Calculated properties

Ba2GaTeS5 (Cmc21)
functional: r2SCAN+rVV10
calculated SOC-corrected band gap: 0.00 eV